Calculated properties

crystal; symmetry; system; expt.; theory; a-axis lattice constant [Å]; lattice parameter c [Å]; D_calc [g/cm3]; average nearest-neighbor distance [Å]; smallest first-neighbour distance of oxygen [Å]; longest O–neighbour distance in the first coordination sphere [Å]
β-LaSc3B4O12; R32, no. 155; under uniaxial strain of -3% in the [1-100] direction; unstrained LaSc3B4O12 (phase not stated): density = 3.8 g/cm³ (single crystal); PBEsol; 9.640; 7.989; 3.862; 1.528; 1.369; 1.386